Q: What does HSE06 give for ordered Sn$_{0.5}$Ge$_{0.5}$Se$_2$ (space group #82) ((3,3) superlattice)?
A: The calculated band-gap energy is 2.40 eV.

Q: What does PBEsol give for BaHI (space group #129)?
A: The conduction-band effective mass is 0.46 m₀.

Q: What does LDA give for Na4SiGeO6 (space group Cm) (1 + 1 superlattice)?
A: The conduction-band effective mass is 0.45 m₀.

Task: estimate the r²SCAN result for LaAg$_2$AlPb (space group #107) ((1,1) superlattice).
Answer: volume per atom 23.7 Å3/atom

Q: What does HSE06 give for Mn$_2$VSi (space group #216) (remark: doubtful: it includes the strain energy of another functional's geometry)?
A: The E$_{form}$ is -0.02 eV/atom.

Q: What does HSE12s give for YSiGe (space group P6/mmm) (1 + 1 superlattice)?
A: The D(E) averaged from about 0.4 eV below to about 0.4 eV above E$_F$ is 0.416 states/eV per atom.

Task: estimate the r²SCAN result for TaTiNbMo3 (space group P2/m) (1 + 1 superlattice).
Answer: ρ$_{calc}$ 10.24 g/cm³, mean NN distance 2.730 Å, a-axis length 6.465 Å, cell length b 3.197 Å, c-axis length 10.04 Å and β (conventional cell) 107.6 deg

Task: estimate the r²SCAN+SOC result for ordered LaAuAl$_{0.5}$In$_{0.5}$Ga$_2$ (space group #25) ((2,2) superlattice).
Answer: D(E) averaged from about 0.4 eV below to about 0.4 eV above E$_F$ 0.277 states/eV per atom

Q: What does HSE06 give for Pt2Co (space group I4/mmm)?
A: The calculated band-gap energy is 0.00 eV.

Q: What does LDA give for rock salt InAs (space group #225)?
A: The E$_{form}$ is -0.10 eV/atom.
Measurements on InAs (zincblende, F-43m) find a formation enthalpy of -57.7 kJ/mol (300 K).

Task: estimate the PBEsol result for CoTeS (space group #31).
Answer: E$_{form}$ -0.32 eV/atom

Task: estimate the TPSS result for Ru$_2$BC (space group #187) ((1,1) superlattice).
Answer: D(E) averaged from about 0.4 eV below to about 0.4 eV above E$_F$ 0.358 states/eV per atom